First-principles data

## ordered Mg0.5Hg0.5Se(11-20) (space group #160), slab thickness = 6.4 Å
PBEsol results
γ_surf: 0.37 J/m^2

## BiSbTe3 (space group #12)
r²SCAN+D3(BJ) results
conduction-band effective mass: 0.12 mₑ

## Ruddlesden-Popper Ba2O4Zr(001), slab thickness = 20.2 Å
HSE06@PBE results
calculated band-gap energy: 4.18 eV

## CNNbTi (space group #160), neutral N_i, 28-atom cell, chemical potentials of the pure elements
MACE-MPA-0 (machine-learned potential) results
formation energy: 2.46 eV

## CsTlClI (space group P4mm), (110) surface, 14.1 Å film
PBE results
electron affinity (EA): 1.99 eV

## SSeW (space group #164)
MACE-MPA-0 (machine-learned potential) results
remark: doubtful: it includes the strain energy of another functional's geometry
formation energy: -0.65 eV atom⁻¹

## Al2B3GaN6 (space group #156), Ge_B (site 2 of 3), site fraction 1/12
HSE03 results
remark: doubtful: the moment doesn't fit the electron count, so bands are partly filled on this k-mesh
calculated widest DOS gap near the Fermi level E_F: 1.792 eV
calculated energy gap between occupied and unoccupied states: 0.000 eV
total spin moment per cell: 0.778 μ_B
highest spin moment of any atom: 0.121 μ_B

## FeB-type TiSi (space group Pnma), (010) surface, 9.1 Å film
r2SCAN results
γ_surf: 2.00 J/m^2

## CdLiPt3Zn3 (space group #115)
LDA results
density of states within about 0.4 eV of the Fermi energy: 0.329 states/eV per atom

## InKTe2 (space group #140), neutral K_In, 32-atom simulation cell
mBJ results
calculated widest DOS gap near the Fermi level E_F: 1.479 eV
calculated energy gap between occupied and unoccupied states: 0.000 eV

## In3GaP2As2 (space group Pm)
HSE06 results
calculated widest DOS gap near the Fermi level E_F: 0.725 eV
calculated energy gap between occupied and unoccupied states: 0.725 eV

## tin dioxide(0001) (space group #154), slab thickness = 8.3 Å
HSE06@PBE results
calculated smallest direct gap: 3.437 eV
measured: SnO2 (P42/mnm): band gap 3.7 eV (n-type)

## ordered In0.5Ga0.5AlO3 (space group #1), neutral F_i, 30-atom cell, chemical potentials of the pure elements
r2SCAN results
formation energy: -0.24 eV

## 2H-MoS2 (space group P63/mmc), neutral Mo-on-S antisite, 24-atom cell
LDA results
total spin moment per cell: 2 μ_B
highest spin moment of any atom: 1.818 μ_B

## Ba2S6TiV (space group #164)
PBE results
mass density: 4.161 g/cm^3
nearest-neighbor distance averaged over all atoms: 2.589 Å
cell length a: 6.787 Å
unit-cell parameter c: 5.661 Å
average nearest-neighbor distance around Ti (CN = 6): 2.428 Å
average nearest-neighbor distance around V (CN = 6): 2.383 Å

## Pd2Au3 (space group C2/m), (100) surface, 8.1 Å film
rev-vdW-DF2 results
remark: doubtful
density of states within about 0.2 eV of the Fermi energy: 0.575 states/eV per atom

## wurtzite AlSb (space group P63mc), (11-20) surface, 6.5 Å film
HSE06@PBE results
VBM depth below vacuum: 5.40 eV
measured: AlSb (F-43m): ionisation energy 5.2 eV

## Zr3RhCu2 (space group Cmmm), (100) surface, 9.1 Å film
PBE results
work function: 3.71 eV

## w-boron nitride(11-20), slab thickness = 5.1 Å
PBEsol results
γ_surf: 2.48 J/m^2

## LiMg7 (space group #187), Cd_Mg (site 3 of 3), +0.5% biaxial strain in the (0001) plane, 1/21 doping
SevenNet-0 (machine-learned potential) results
substitution energy E_sub: -0.28 eV

## Ag6InSn (space group #123), Zn_Sn, site fraction 1/4
PBEsol results
remark: doubtful: it includes the strain energy of another functional's geometry
substitution energy E_sub: 0.15 eV

## YScN2 (space group P4/mmm), (110) surface, 9.4 Å film
PBEsol results
γ_surf: 1.03 J/m^2

## wurtzite CdTe (space group P63mc), (10-10) surface, 8.1 Å film
r²SCAN+rVV10 results
electron affinity (EA): 3.88 eV
measured: CdTe (zinc blende, F-43m): electron affinity 4.28 eV (300 K)

## InTe (space group Fm-3m), neutral In-on-Te antisite, 32-atom cell, Te-rich
MACE-MPA-0 (machine-learned potential) results
formation energy: 1.30 eV